crystal; space group; system; method; remark; surface energy [J/m²]; experiment
Fe4B3; C2/c, No. 15; (001) slab, 7.5 Å film; r2SCAN; doubtful: it includes the strain energy of another functional's geometry; 3.34; -
disilicon dinitride oxide; Cmc21, No. 36; (110) slab, 4.7 Å film; RPBE; doubtful: it includes the strain energy of another functional's geometry; 1.74; -
hcp silver; P63/mmc, No. 194; (0001) slab, 11.8 Å film; r2SCAN; doubtful: it includes the strain energy of another functional's geometry; 0.90; Ag (Fm-3m): mean surface energy 1.13 J/m² (solid-vapor interface)
calcium diazenide; I4/mmm, No. 139; (100) slab, 3.5 Å film; LDA; doubtful: it includes the strain energy of another functional's geometry; 0.76; -
Hg2Mg3S4Se; R3m, No. 160; (11-20) slab, 6.2 Å film; PET-OMat-S (machine-learned potential); -; 0.37; -
Li2HCl; R-3m, No. 166; (10-10) slab, 3.8 Å film; r2SCAN; -; 0.30; -
fluorite-type AuIn2; -; (111) slab, 11.3 Å film; PBEsol; -; 0.67; -
ordered Sn0.5Ge0.5; Fmmm, No. 69; (100) slab, 8.2 Å film; MS2; doubtful: it includes the strain energy of another functional's geometry; 0.64; -